Simulation summary

amorphous In-Zn mixed oxide with a molar In-to-Zn ratio of 1:2, O atom (bonded to 4 In; 2.73 Å from the defect) at an O vacancy holding one H (charge -1; as H on metal; the missing O was bonded to 2 In and 2 Zn; nearest metals Zn at 1.9 Å, In at 2.1 Å, Zn at 2.4 Å, In at 2.5 Å and Zn at 2.9 Å) by r2SCAN meta-GGA (remark: not checked against measurements; a learned potential made the glass; it may ionize in a larger cell; metals trap two of the electrons, and in HSE06 such forms are almost never as stable as charge +1; includes a lasting rearrangement of the glass; without the cell's charged background, about 0.2 eV higher per unit of positive charge; with the core hole its sign may differ) => O 1s XPS binding energy shift (initial-state approximation) referenced to the mean of all O sites in the defect-free film 0.10 eV, initial-state O 1s core-level binding energy shift relative to the same atom in the defect-free structure 0.19 eV
amorphous In-Ga mixed oxide with a molar In-to-Ga ratio of 1:5, O atom (neighbours Ga at 1.88 Å (which has 4 O), Ga at 1.93 Å (5 O), Ga at 1.95 Å (5 O); 2.73 Å from the defect) at an O vacancy holding two H (charge 0; as two H on metals; the missing O was bonded to 1 In and 2 Ga; nearest metals Ga at 1.6 Å, Ga at 2.1 Å, In at 2.4 Å, Ga at 3.2 Å and Ga at 3.6 Å) by r2SCAN meta-GGA (remark: not checked against measurements; a learned potential made the glass; with the core hole its sign may differ) => O 1s XPS binding energy shift (initial-state approximation) referenced to the mean of all O sites in the defect-free film -0.57 eV, initial-state O 1s core-level binding energy shift relative to the same atom in the defect-free structure 0.10 eV
amorphous InGaZnO4 of low density (5.24 g/cm³), O atom (bonded to 1 In and 2 Zn; to 1 In, 1 Ga and 2 Zn without the defect; 3.46 Å from the defect) at an O vacancy with one H 3.1 Å away (charge -1; as H on metal; the missing O was bonded to 1 In, 2 Ga and 1 Zn; the metals nearest to the vacant site are Zn at 1.6 Å, In at 2.0 Å, Ga at 2.3 Å, In at 3.2 Å and Ga at 3.4 Å) by r2SCAN meta-GGA (remark: not checked against measurements; a learned potential made the glass; it may ionize in a larger cell; metals trap two of the electrons, and in HSE06 such forms are almost never as stable as charge +1; without the cell's charged background, about 0.2 eV higher per unit of positive charge; with the core hole its sign may differ) => O 1s XPS binding energy shift (initial-state approximation) referenced to the mean of all O sites in the defect-free film -1.03 eV, initial-state O 1s core-level binding energy shift relative to the same atom in the defect-free structure -0.77 eV
a-In–Ga–Zn–O with cation ratio In:Ga:Zn = 2:1:2, O atom (bonded to 1 In, 1 Ga and 2 Zn; 2.85 Å from the defect) at an O vacancy holding one H (charge +1; as H on metal; the missing O was bonded to 2 In and 1 Ga; nearest metals In at 2.0 Å, Ga at 2.0 Å, In at 2.1 Å, Ga at 3.2 Å and Zn at 3.6 Å) by r2SCAN meta-GGA (remark: not checked against measurements; a learned potential made the glass; includes a lasting rearrangement of the glass; without the cell's charged background, about 0.2 eV higher per unit of positive charge; with the core hole its sign may differ) => O 1s XPS binding energy shift (initial-state approximation) referenced to the mean of all O sites in the defect-free film 0.35 eV, initial-state O 1s core-level binding energy shift relative to the same atom in the defect-free structure -0.13 eV
amorphous Ga-Zn mixed oxide with a molar Ga-to-Zn ratio of 2:1, O atom (bonded to 3 Ga; 2.97 Å from the defect) at an O vacancy (charge +2; the missing O was bonded to 2 Ga and 1 Zn; nearest metals Ga at 1.8 Å, Zn at 2.3 Å, Ga at 2.4 Å, Ga at 3.1 Å and Ga at 3.1 Å) by r2SCAN meta-GGA (remark: not checked against measurements; a learned potential made the glass; without the cell's charged background, about 0.2 eV higher per unit of positive charge; with the core hole its sign may differ) => O 1s XPS binding energy shift (initial-state approximation) referenced to the mean of all O sites in the defect-free film 0.77 eV, initial-state O 1s core-level binding energy shift relative to the same atom in the defect-free structure 0.29 eV
amorphous In-Ga mixed oxide with a molar In-to-Ga ratio of 2:1, O atom (neighbours Ga at 1.90 Å (which has 4 O), In at 2.06 Å (4 O), In at 2.16 Å (5 O); 2.0 Å from the defect) at an O vacancy holding one H (charge -1; as H on metal; the missing O was bonded to 3 In and 1 Ga; nearest metals In at 1.9 Å, Ga at 2.1 Å, In at 2.1 Å, In at 2.6 Å and In at 3.3 Å) by r2SCAN meta-GGA (remark: not checked against measurements; a learned potential made the glass; the structure isn't a minimum in HSE06; it may ionize in a larger cell; metals trap two of the electrons, and in HSE06 such forms are almost never as stable as charge +1; without the cell's charged background, about 0.2 eV higher per unit of positive charge; with the core hole its sign may differ) => O 1s XPS binding energy shift (initial-state approximation) referenced to the mean of all O sites in the defect-free film 0.35 eV, initial-state O 1s core-level binding energy shift relative to the same atom in the defect-free structure 0.60 eV
amorphous Ga-Zn oxide (Ga:Zn = 1:5), O atom (bonded to 1 Ga and 3 Zn; 3.96 Å from the defect) at an O vacancy (charge +2; the missing O was bonded to 4 Zn; nearest metals Zn at 2.1 Å, Zn at 2.6 Å, Zn at 2.7 Å, Zn at 2.8 Å and Zn at 3.4 Å) by r2SCAN meta-GGA (remark: not checked against measurements; a learned potential made the glass; without the cell's charged background, about 0.2 eV higher per unit of positive charge; with the core hole its sign may differ) => O 1s XPS binding energy shift (initial-state approximation) referenced to the mean of all O sites in the defect-free film 0.40 eV, initial-state O 1s core-level binding energy shift relative to the same atom in the defect-free structure 0.32 eV
amorphous In-Ga-Zn oxide (In:Ga:Zn = 2:3:1), O atom (bonded to 2 Ga and 1 Zn; 3.28 Å from the defect) at an O vacancy (charge 0; the missing O was bonded to 1 In, 2 Ga and 1 Zn; nearest metals In at 1.6 Å, Ga at 1.7 Å, Ga at 2.3 Å, Zn at 2.8 Å and Ga at 3.4 Å) by r2SCAN meta-GGA (remark: not checked against measurements; a learned potential made the glass; with the core hole its sign may differ) => O 1s XPS binding energy shift (initial-state approximation) referenced to the mean of all O sites in the defect-free film -0.02 eV, initial-state O 1s core-level binding energy shift relative to the same atom in the defect-free structure 0.07 eV